Calculated properties

When a Ga atom (bonded to 4 O; 2.63 Å from the defect) at interstitial H (charge -1; as H on metal; nearest metals Ga at 1.7 Å, Zn at 1.7 Å, Ga at 2.6 Å, Zn at 2.9 Å and Zn at 3.3 Å) in amorphous Ga-Zn oxide (Ga:Zn = 1:2) is calculated with r2SCAN meta-GGA (remark: such values missed their lab check; a learned potential made the glass; usually not the lowest form at this charge), the quadrupole coupling C_Q of ⁷¹Ga is 10.4 MHz and the field-gradient asymmetry η is 0.71.

When an N atom (bonded to C and Ta, and to Ru of the surface) of intact adsorbed Ta(NtBu)(NEt2)3 on bare Ru(0001) (coverage 0.63 per nm²) is calculated with r2SCAN on r2SCAN+rVV10 geometries, the Bader charge of N (ground state) is -1.19 e, the Bader charge of N (with the core hole, counting its charge) is -1.15 e and the adsorbate's gain of Bader electrons with the core hole (which overstates the charge transfer) is 0.80.

We ran r2SCAN molecular dynamics on the recoil ejection of O from the surface of fluorinated monoclinic HfO2(-111) at a coverage of 18.3 F nm⁻² (single recoil event of 18.95 eV, O knocked outward at 0° to the surface normal, starting 2.94 Å below the highest atom, 4 O-Hf bonds to the substrate, 1.31 nm² supercell at 0 K) and found that its greatest force pulling the O back is 11.63 eV/Å, its rise of the O at the greatest force is 1.25 Å, its angle of its flight from the normal (as the O comes clear) is 56 degrees, its kinetic energy of its lateral motion (as the O comes clear) is 0.59 eV, its kinetic energy of the slab (as the O comes clear) is 3.33 eV and its largest displacement in the slab (as the O comes clear) is 1.33 Å.

We ran HSE06 on r2SCAN geometries on an O atom (bonded to 1 In and 2 Ga; 2.76 Å from the defect) at an O vacancy holding two H (charge 0; as two H on metals; the missing O was bonded to 3 In and 1 Ga; nearest metals In at 1.9 Å, In at 2.1 Å, Ga at 2.4 Å, In at 2.5 Å and In at 3.9 Å) in amorphous In-Ga oxide (In:Ga = 1:1) (remark: such values missed their lab check; a learned potential made the glass) and found that its quadrupole coupling C_Q of ¹⁷O is 4.55 MHz.

We ran r2SCAN molecular dynamics on one impact of a neutral 25 eV Kr atom on Si(100)-2×1 fully covered by F-Si-Si-F dimers (normal incidence, b = 1.31 Å and 0.63 Å to Si atoms at 2.5 Å and 3.9 Å below the top respectively, Ts = 0 K, taken at maximum projectile force) (remark: one trajectory, not a mean) and found that its force on the projectile is 12.2 eV/Å, its distance from the projectile to the nearest Si atom is 2.03 Å, its depth of the projectile (below the host's highest atom, negative above it) is 1.13 Å and its kinetic energy of the projectile is 12.25 eV.

We ran LAK on r2SCAN geometries on a Zn atom (bonded to 4 O; 3.23 Å from the defect) at an O vacancy with one H 2.3 Å away (charge -1; as H on metal; the missing O was bonded to 2 Ga and 1 Zn; the metals nearest to the vacant site are Ga at 1.6 Å, Ga at 1.8 Å, Zn at 2.5 Å, Zn at 2.9 Å and Zn at 3.3 Å) in amorphous Ga-Zn oxide (Ga:Zn = 1:5) (remark: such values missed their lab check; a learned potential made the glass; metals trap two of the electrons, and in HSE06 such forms are almost never as stable as charge +1) and found that its quadrupole coupling C_Q of ⁶⁷Zn is 22.7 MHz.

We ran HSE06 on r2SCAN geometries on an O atom (bonded to 1 Ga and 2 Zn; to 1 Ga and 3 Zn without the defect; 3.21 Å from the defect) at an O vacancy (charge +2; the missing O was bonded to 3 Ga; nearest metals Ga at 2.2 Å, Ga at 2.3 Å, Ga at 2.4 Å, Ga at 2.9 Å and Ga at 3.3 Å) in amorphous oxide of Ga and Zn in the atomic ratio 5:1 (remark: such values missed their lab check; a learned potential made the glass) and found that its quadrupole coupling C_Q of ¹⁷O is -4.24 MHz.

We ran HSE06 ΔSCF on r2SCAN geometries on a fluorine-for-carbon substitution adjacent to a beryllium-for-silicon substitution (FC–BeSi) in 4H-carborundum (4H polytype, charge +1, on the C site with 4 Si at 1.89 Å and the Si site with 4 C at 1.89 to 1.90 Å, atom: Be with 3 C at 1.79 to 1.80 Å, part of the defect) (remark: such values missed their lab check, which had only other elements) and found that its core-level Be 1s binding-energy shift (relative to Be on Si's site at charge -2) is 1.82 eV.

We ran HSE06 hybrid DFT on a magnesium-for-aluminum substitution adjacent to a carbon-for-aluminum substitution (MgAl–CAl) in corundum (aluminium oxide) (charge -1, spin 1/2, about C1 symmetry, nucleus: O with 1 C at 1.40 Å and 3 Al at 1.93 to 2.23 Å, 1.4 Å from the atom with the most spin) and found that its net p spin on the atom (in its PAW sphere) is 0.034 electrons.

When an O atom (bonded to 1 Si at 1.61 Å and 1 Hf at 2.00 Å with an angle of 141°; bonded to the added Si; 4.1 Å into the monoclinic HfO2(010) from the electrode's outer plane) at Si on Hf's site (3.1 Å into the monoclinic HfO2(010) from the electrode's outer plane) in a stack of HfO2 (monoclinic, (010) orientation) between TiN(001) electrode layers is calculated with r2SCAN meta-GGA (remark: one small model of the interface; the stack has a lower, rebuilt form; includes a wider rearrangement of the stack), the Bader charge of O (ground state) is -1.54 e and the gain of electrons on the atom with a core hole (in the bands within about 1 eV of the Fermi level) is 0.00.

We ran r2SCAN+rVV10 on w-Al0.75Sc0.25N:(Hf,C) with Hf substituting 4.17% of cations and C substituting 4.17% of anions (stress-free, one Al34Sc12Hf2C2N46 SQS, most favourable unconstrained ferroelectric reversal path identified in a cell of 48 f.u.) and found that its volume per cation site (at the transition state) is 23.04 Å³, its c/a ratio (at the transition state) is 1.507 and its calculated band gap (at the transition state) is 2.92 eV.

When the dissociation of adsorbed O3 into adsorbed O2 and O on CH2CHCH2-precovered Rh(211) (2.8 CH2CHCH2 per nm²) (supercell area of 1.07 nm²) is calculated with RPBE//rev-vdW-DF2 (remark: the layer rearranges into a higher form than its reference, and a lower one may exist; no saddle, as the path falls straight to the products), the energy of the proposed path's top above the separately adsorbed products is 2.31 eV and the energy of the proposed path's top relative to the gas-phase reactant is -1.56 eV.

We ran ωB97M-V/C-PCM//B3LYP-D4 on Si–O bond cleavage in Si(OH)F2-OSiH3 (a cluster model of SiO2) by F⁻ in aqueous solution (explicit solvation by 4 further H2O, 1 mol dm⁻³ etchant, associative mechanism as an alternative to the lowest route found) (remark: this method missed its lab check; the vibrations don't confirm a saddle) and found that its Gibbs energy barrier at 25 °C (largest rise from the reactants or any minimum reached first) is 61.8 kJ/mol.

When an O atom (neighbours Zn at 1.97 Å (which has 4 O), Zn at 2.01 Å (4 O), Zn at 2.01 Å (4 O), Zn at 2.10 Å (4 O); 2.02 Å from the defect) at an O vacancy (charge +2; the missing O was bonded to 4 Zn; nearest metals Zn at 1.9 Å, Zn at 2.0 Å, Zn at 2.1 Å, Zn at 2.9 Å and Zn at 3.3 Å) in amorphous oxide of In and Zn in the atomic ratio 1:5 (broadening of 1 eV, energy axis shifted so the ZnO peak matches experiment) is calculated with r2SCAN with half a core hole (remark: such values missed their lab check; a learned potential made the glass), the onset of the O K-edge absorption (where the cross-section reaches 0.25 Mb) is 531.76 eV, the centroid of the O K-edge absorption (over 528 to 548 eV) is 538.57 eV, the peak energy of the O K-edge absorption (1st of 3 peaks) is 535.9 eV, the peak energy of the O K-edge absorption (2nd of 3 peaks) is 543.5 eV and the peak energy of the O K-edge absorption (3rd of 3 peaks) is 546.8 eV.

When the recoil ejection of H2O from the surface of HF-modified α-quartz SiO2(0001) (initially bare, siloxane-bridged, 7.0 HF/nm²) (H2O kicked as a whole along the outward surface normal, no covalent bonds to the surface, O 0.60 Å below the highest atom, 1.44 nm² cell, 0 K) is calculated with RPBE on r2SCAN geometries (remark: not checked against measurements), the frozen-atom removal energy (to take neutral H2O far away with every atom frozen) is 0.50 eV.

When an antimony-for-magnesium substitution (SbMg) in ordered Mg0.5Zn0.5Se [P-4m2] (alloy with ordered site occupancies) is calculated with r2SCAN+rVV10 with HSE06 band edges, the lowest stable charge is -1 e.